## silicon and titanium co-doped ZrO2, antipolar orthorhombic phase (Pbca), at 6.25% and 6.25% of cation sites, respectively, 0 GPa, Zr28Si2Ti2O64 quasirandom supercell, single configuration
DFT-PBEsol results
remark: not checked against measurements
shortest axis of the pseudocubic unit cell: 4.975 Å
bpc (apc ≤ bpc ≤ cpc): 5.060 Å
long-axis lattice parameter of the pseudocubic cell: 5.195 Å

## wurtzite ZnO in P63mc, No. 186, (Li_{i}–Li_{Zn}) defect complex, charge 0, Cs symmetry, local vibrational mode: the 7th highest of 8, in a phonon gap
DFT-r2SCAN results
remark: its lab check passed, but had no case like this; the structure may be metastable in r2SCAN
harmonic vibrational wavenumber: 331 cm-1
harmonic wavenumber with ⁶Li in place of ⁷Li at both of the defect's Li: 334 cm-1
ω_harm (¹⁶O→¹⁸O, one O at 1.81 Å from defect Li): 325 cm-1

## reaction Ru(EtCp)(dmpd)(g) + 13/3 HCHO(g) → Ru(s) + 7 C2H2(g) + 13/3 CO(g) + 22/3 H2(g), dmpd: 2,4-dimethylpentadienyl
r2SCAN+rVV10//rev-vdW-DF2 results
remark: this method missed its lab check, putting depositions too far uphill
reaction energy without zero-point or thermal corrections: 20.57 eV
thermodynamic driving force as ΔG of reaction at 200 °C, each gas at 1 bar: 9.25 eV
thermodynamic driving force as ΔG of reaction at 300 °C, each gas at 1 bar: 7.31 eV
thermodynamic driving force as ΔG of reaction at 400 °C, each gas at 1 bar: 5.35 eV

## RuTi in Pm-3m, No. 221, Fe_{Ti}
DFT-r2SCAN results
remark: not checked against measurements
Fe impurity formation energy, referenced to bulk Fe and bulk Ti: 1.74 eV

## SiH2Cl2(ads) → SiH2Cl(ads) + Cl(ads) over Cl-precovered (6.9 per nm²) Ni/Si-terminated NiSi(111), A = 1.16 nm²
r2SCAN+rVV10//rev-vdW-DF2 results
remark: the same calculation in rev-vdW-DF2 missed its lab check on clean surfaces' barriers; the clean surface's value is doubtful; it binds differently on the clean surface
ΔETS relative to the clean surface (gas-phase reference for both): 0.95 eV

## Ge4SeS3 in P-1, No. 2, Bi_{Se}, atomically ordered alloy
DD-RSH-CAM results
remark: a charge may not be stable; this method missed its lab check on levels
emission FWHM at 300 K for electron capture in charge state 0: 0.28 eV

## a-InGaZnO (In:Ga:Zn = 2:1:1), In atom (bonded to 6 O; 3.21 Å from the defect) at an O vacancy holding two H (charge +2; as one H on metal and a hydroxyl; the missing O was bonded to 1 In, 2 Ga and 1 Zn; nearest metals Ga at 1.7 Å, Zn at 2.0 Å, In at 2.2 Å, Ga at 2.9 Å and In at 3.8 Å)
DFT-r2SCAN results
remark: not checked against measurements; a learned potential made the glass; without the cell's charged background, about 0.2 eV higher per unit of positive charge; with the core hole its sign may differ
initial-state chemical shift of the In 1s binding energy from its mean in the defect-free film: -0.49 eV
defect-induced initial-state shift in the In 1s binding energy of the same atom: 0.03 eV

## single In atom adsorbed on Mo(100)
transition-state theory on PBEsol results
remark: the same calculation in r2SCAN+rVV10 missed its lab check on barriers; the prefactor is assumed, and may be tenfold off
kex per path, adatom ↔ surface atom (T = 25 °C): 1.5e-09 s⁻¹
kex per path, adatom ↔ surface atom (T = 100 °C): 3e-05 s⁻¹
kex per path, adatom ↔ surface atom (T = 250 °C): 2.4 s⁻¹
kex per path, adatom ↔ surface atom (T = 400 °C): 1200 s⁻¹

## single Cl atom inserted into amorphous Ti37Al27C36, neglecting quantum-mechanical tunneling, mean for the set of cells
RPBE + harmonic transition-state theory on rescaled r2SCAN geometries and vibrations results
remark: not checked against measurements; a site's energy may be too low, if the glass itself settled; a most stable site has a host atom moved to another place, and a lower one may have been missed; mostly host atoms move at a saddle, so the prefactor is poor; the glass itself settled at a site, which makes this unsure; for H in metallic glasses such barriers are mostly above the measured ones; a learned potential made the glass; may be off by several orders of magnitude
log10 diffusivity (m²/s, 25 °C): -47.9
log10 diffusivity (m²/s, 100 °C): -39.6
log10 diffusivity (m²/s, 400 °C): -25.1

## reaction Si2H6* → 2 SiH3* on Ni-terminated δ-Ni2Si(100) (axes b < a < c) precovered with 2.9 PF3 per nm², A = 1.05 nm²
harmonic transition-state theory on optB88-vdW//rev-vdW-DF2 results
remark: the same calculation in rev-vdW-DF2 missed its lab check on clean surfaces' barriers; the layer rearranges into a higher form than its reference, and a lower one may exist; it may split as it lands; the barrier may be too high, as the path starts above the reactants' lowest state; the saddle has no imaginary mode on a rigid slab; the barrier may be too low, as DFT didn't follow the whole path; an earlier saddle may be higher
decadic logarithm of the forward rate coefficient in s⁻¹ at 200 °C: 3.2
decadic logarithm of the forward rate coefficient in s⁻¹ at 300 °C: 4.9
decadic logarithm of the forward rate coefficient in s⁻¹ at 400 °C: 6.1

## beta-Ga2O3 in C2/m, Br on O's site, threefold (two octahedral Ga neighbors) O site, charge +1
DFT-r2SCAN results
off-center displacement of Br: 0.42 Å

## single Ni atom on pristine α-Al2O3(0001)
r2SCAN+rVV10 results
remark: functionals disagree on its spin
adatom–O bond length (shortest) at the lowest-barrier diffusion transition state: 1.98 Å
elevation above the unadsorbed surface's outermost atom at the activated state of the easiest hop: 1.74 Å
Bader charge at the saddle point for the most favorable hop: 0.01 e
magnitude of the adatom's Hirshfeld spin moment at the transition state of the lowest-barrier hop: 1.85 μ_B

## Ti(OiPr)4 adsorbed on bare TiN(111), ending in Ti, coverage 0.68 per nm², intact
vdW-DF2 results
remark: may include a change of the slab's magnetic state; at best metastable, as a reacted form is lower in r2SCAN+rVV10
shortest adsorbate Ti–surface Ti bond length: 2.70 Å

## non-crystalline Ta3N5, reaction Ta-N + HCl → Ta-Cl + H-N of one molecule with one Ta-N bond, single 1.97 Å bond picked for low TS energy, attacked Ta 5-fold coordinated by N, leaving N 3-fold coordinated by Ta with its other bonds at 100° and 135° to this one
r2SCAN+rVV10 results
remark: this method missed its lab check on reaction energies; a learned potential made the glass; other bonds change too; the search is unsure in glasses with a metal; the molecule falls apart with no barrier; the attacked bond doesn't fully break
ΔG of reaction at 25 °C, 1 bar per gas: 0.59 eV
ΔG of reaction at 400 °C, 1 bar per gas: 1.21 eV
ΔG of reaction at 900 °C, 1 bar per gas: 2.01 eV

## one H2 molecule on free-standing pristine monolayer 1H-MoTe2
r2SCAN+rVV10 results
remark: r2SCAN+rVV10 missed its lab check on the few such cases measured
physisorption binding energy Eb (negative for a bound state): -0.029 eV

## mixed OH- and H-terminated Ge(100)-(2×1), one of each on every dimer, OH all on one side of the dimer row, reaction O-H* + TiCl4 → O-TiCl3* + HCl (first ligand exchange), surface supercell of 1.28 nm²
r2SCAN+rVV10 results
TS distance between the H and Cl atoms that become bonded: 1.62 Å
TS distance between the Ti and O atoms that become bonded: 1.86 Å
R(O-H) in the transition-state geometry, bond broken: 1.14 Å
R(Ti-Cl) in the transition-state geometry, bond broken: 3.05 Å
lower-bound estimate of the transition structure's imaginary frequency: 182 cm-1

## ZnF2(110) with one added ZnF2 unit, reaction Zn* + 2 F* + 2 PMe3(g) → ZnF2(PMe3)2(g) at the added Zn atom (originally bonded to 5 F), cell area 1.65 nm²
r2SCAN+rVV10 results
remark: not checked against measurements
energy of the overall reaction per atom removed: 0.44 eV

## non-crystalline Y2Si2O7, one N2 molecule, most stable location in one simulation box, center-to-nearest-atom distance in undisturbed glass: 2.6 Å, shortest contact: N···O 2.52 Å
r2SCAN+rVV10 results
remark: not checked against measurements; a learned potential made the glass
energy of solution from the gas phase (negative if energetically favourable): 0.21 eV
ZPE correction to the solution energy: 0.05 eV

## amorphous ZrO2 on amorphous Al2O3, O atom (bonded to 3 Zr at 2.00 to 2.21 Å; 4.8 Å from the defect's centre; 2.4 Å into the amorphous ZrO2 from the interface) at interstitial H (charge -1; 4.0 Å into the amorphous ZrO2 from the interface) in a stack
r2SCAN ΔSCF on HSE06 geometries results
remark: atoms' shifts narrowly missed their lab check; one small model of the interface; includes a wider rearrangement of the stack
XPS binding-energy shift of O 1s from the same atom's defect-free value: -0.48 eV

## α-cristobalite SiO2(101) with 4.9 single silanols per nm², band of the bend of CH bonded to two C and Hf (mixed with the C-C stretch of CH bonded to two C and Hf; the 2nd highest in wavenumber of 5 such; 2 modes per cell) at the reacting site after the step O-Hf(C5H5)(NMe2)(OH)* + H2O → O-Hf(C5H5)(OH)2* + HNMe2 (earlier: HfCp(NMe2)3 binds at O-H and loses NMe2 as HNMe2, then H2O replaces the grafted group's NMe2 with OH, releasing HNMe2), 1.6 nm² cell
r2SCAN+rVV10 results
remark: such values missed their lab check in r2SCAN+rVV10; the product may have lower forms
harmonic band position averaged over modes with intensities as weights: 1082 cm-1

## B-doped In2O3 (Ia-3, 6.25% of In sites substituted, 1.9×10²¹ cm⁻³), ordered array of neutral impurities, 6 nearest-neighbor O, pure host's r2SCAN lattice, local symmetry 1, spin-orbit coupling neglected
DFT-r2SCAN results
remark: not checked against measurements; another form is close in energy, and other methods may prefer it
calculated average in-gap impurity band energy relative to the VBM: 0.19 eV
calculated energy of the in-gap impurity band bottom with respect to the valence band edge: 0.02 eV
calculated E_top − E_VBM for the impurity band in the gap: 0.33 eV
filling fraction of the dopant-induced band in the gap: 100 %
dopant (B) contribution to the in-gap defect band: 0.0 %
contribution of the atoms neighboring B to the in-gap impurity band: 60 %

## CaTiO3 (perovskite, 8 f.u.) with In-for-Ti substitution (×1) and interstitial H (×1), lowest-energy configuration found, zero stress, space group P1, pseudocubic axes with a ≤ b ≤ c
DFT-PBEsol results
remark: not checked against measurements; includes local shifts around the defects
mean polar displacement Δ_Ti along a: 0.011 Å
average Ti polar off-centering along b: 0.001 Å
average Ti polar off-centering along c: 0.102 Å

## the second intermediate in the aqueous cleavage of the Si-Si bond of Si(OH)F-Si on an edge of a ten-atom cage cut from silicon and capped with H, as on a (100) face (a cluster model of silicon) by NH2O⁻, 3 further explicit waters, etchant at 1 mol/L, associative path; at this point: with the bond broken and a new group on the center
B3LYP-D4/C-PCM results
internuclear distance of the scissile Si–Si bond to the leaving group: 4.135 Å

## amorphous In-Ga-O with In:Ga = 1:5, O atom (bonded to 3 Ga; 2.81 Å from the defect) at an O vacancy (charge +2; the missing O was bonded to 3 Ga; nearest metals Ga at 1.8 Å, Ga at 2.0 Å, Ga at 2.3 Å, Ga at 2.5 Å and Ga at 3.2 Å)
LAK on r2SCAN geometries results
remark: such values missed their lab check; a learned potential made the glass; includes a lasting rearrangement of the glass
¹⁷O C_Q: 6.11 MHz